DFT results

compound & space group & system & functional & remark & result \\
\hline
Si:Hf$_{0.75}$Zr$_{0.25}$O$_{2}$ in the antipolar Pbca phase, 6.25 cation% Si & - & stress-free, one quasi-random Hf23Zr7Si2O64 cell & DFT (r2SCAN) & not checked against measurements & calculated band gap (counting any defect levels) 4.2 eV \\
Si dangling bond (backed by three Si) with added H near the interface of SiO2 on Si0.75Ge0.25(001) strained to Si & - & 0.8 Å into the Si0.75Ge0.25 from interface 2 & hybrid DFT (HSE06) & one site in one model; a lower structure may be missing; this method missed its lab check & passivation reaction energy (negative if exothermic) exchanging atoms with H2 molecules (Fermi level at mid-gap of Si0.75Ge0.25) -1.09 eV \\
beta-Ga$_{2}$O$_{3}$ & #12 & defect pair of a N-on-O substitution and an O-site vacancy (N$_{\mathrm{O}}$–V$_{\mathrm{O}}$), on the O site with 4 Ga neighbours at a mean 2.01 Å and the O site with 3 Ga neighbours at a mean 1.87 Å, net spin 1 μB at charge 0 and 0 μB at charge -1, in a metastable form at charge 0 & hybrid DFT (HSE06) & one charge is never the lowest (negative U); the host also self-traps holes; such values missed their lab check & emission width at 0 K (hole capture at charge -1) 0.49 eV \\
a-InGaZnO (In:Ga:Zn = 1:4:1) & - & In atom (bonded to 5 O; to 6 O without the defect; 2.68 Å from the defect) at interstitial H (charge -1; as H on metal; nearest metals In at 1.7 Å, Ga at 2.6 Å, In at 2.7 Å, Ga at 2.8 Å and Zn at 2.8 Å) & HSE06 on r2SCAN geometries & such values missed their lab check, which had only other elements; a learned potential made the glass; usually not the lowest form at this charge & quadrupole coupling C_Q of ¹¹⁵In -122 MHz \\
rutile SnO$_{2}$ & #136 & Sc-on-Sn substitution (Sc$_{\mathrm{Sn}}$), charge 0, spin 1/2, about Cs symmetry, nucleus: Sn with 6 O at 2.01 to 2.18 Å, 2.18 Å from the atom with the most spin & PBEsol on HSE06 geometries & - & net spin on the atom (in its Voronoi cell) -0.005 electrons \\
W(CH$_{3}$)$_{6}$ + SiH$_{3}$N(CH$_{3}$)$_{2}$ → W(N(CH$_{3}$)$_{2}$)(CH$_{3}$)$_{5}$ + SiH$_{3}$CH$_{3}$ (ligand exchange, gas phase) & - & - & transition-state theory with Eckart tunneling on PW6B95-D3(BJ)//ωB97X-D3(BJ) & not checked against measurements & log10 of the rate constant in cm³ molecule⁻¹ s⁻¹ (100 °C, high-pressure limit) -37.4; log10 of the rate constant in cm³ molecule⁻¹ s⁻¹ (200 °C, high-pressure limit) -33.4; log10 of the rate constant in cm³ molecule⁻¹ s⁻¹ (300 °C, high-pressure limit) -30.8; log10 of the rate constant in cm³ molecule⁻¹ s⁻¹ (400 °C, high-pressure limit) -29.0 \\
NH$_{2}$/NH-terminated β-Si$_{3}$N$_{4}$(0001) (6.0 NH$_{2}$ nm⁻², 6.0 NH nm⁻²) & - & band of the wag of NH2 bonded to Hf (mixed with the bend of NH bonded to Hf and Si; one mode per cell) at the reacting site after the step N-H* + N-Hf(NH2)3* → (N)2Hf(NH2)2* + NH3 (earlier: HfCl4 binds at N-H and loses Cl as HCl, then NH3 replaces the grafted group's Cl with NH2, releasing HCl (three times)), 1.5 nm² cell & r2SCAN+rVV10 & the product may have lower forms; less sure, as it couples to atoms that were held & share of the named motion in the band 63 % \\
interstitial O in the HfO$_{2}$/Ge(001) interface region & - & 0.5 Å into the Ge from interface 1, the upper (001) face of Ge against HfO2, bonded to 2 Ge at charge +2, bonded to 1 Ge + 1 Hf at charge -2 & hybrid DFT (HSE06) & one site in one model & net spin moment (charge state 0) 0.00 μB; length of the O atom's shortest bond, to Ge (charge state 0) 1.726 Å; intrinsic atomic orbital (IAO) charge of the O atom (charge state 0) -0.80 e \\
Co(iPr-dad)2 adsorbed on Co/Si-terminated CoSi(100) precovered with 5.1 Cl per nm² & - & 1.56 nm² cell, iPr-dad: 1,4-diisopropyl-1,4-diazabutadiene & rev-vdW-DF2 & this method missed its lab check on clean surfaces & adsorption energy (negative if bound) -1.90 eV \\
a-InGaZnO (In:Ga:Zn = 3:1:1) & - & O atom (bonded to 2 In and 1 Zn; 3.47 Å from the defect) at an O vacancy with one H 3.6 Å away (charge -1; as H on metal; the missing O was bonded to 2 In and 1 Zn; the metals nearest to the vacant site are In at 1.6 Å, In at 2.1 Å, In at 2.2 Å, Zn at 2.6 Å and Zn at 3.1 Å) & DFT (r2SCAN) & such values missed their lab check; a learned potential made the glass; it may ionize in a larger cell; metals trap two of the electrons, and in HSE06 such forms are almost never as stable as charge +1; the sign means little, as η is near 1 & quadrupole coupling C_Q of ¹⁷O 3.58 MHz; field-gradient asymmetry η 0.92 \\
amorphous In-Ga oxide (In:Ga = 1:2) & - & O atom (of a hydroxyl; neighbours Ga at 2.06 Å (which has 6 O), Ga at 2.08 Å (4 O), In at 2.23 Å (6 O); H at 1.034 Å; 1.03 Å from the defect) at interstitial H (charge -1; as a hydroxyl; nearest metals In at 2.5 Å, In at 2.5 Å, Ga at 2.5 Å, Ga at 2.6 Å and In at 2.6 Å) & LAK on r2SCAN geometries & such values missed their lab check; a learned potential made the glass; metals trap two of the electrons, and in HSE06 such forms are almost never as stable as charge +1 & quadrupole coupling C_Q of ¹⁷O -2.79 MHz; field-gradient asymmetry η 0.74 \\
the aqueous cleavage of the Hf-O bond of Hf(OH)3-OHf(OH)3 (a cluster model of HfO2) by HF & - & no further explicit waters, etchant at 1 mol/L, a path on which the metal first binds the new group & ωB97M-V/SMD//B3LYP-D4 & this method missed its lab check; the metal has fewer neighbors than in many solids, so may react far more easily than its film; the metal may hold too few waters; ωB97M-V's barriers on metals are below measured ones; forms with a further bridge, which can be much lower, were left out & Gibbs energy barrier at 25 °C (largest rise from the reactants or any minimum reached first) 68.3 kJ/mol; log10 of the Eyring rate per bond in s⁻¹ (25 °C, 1 mol/L of etchant) 0.8 \\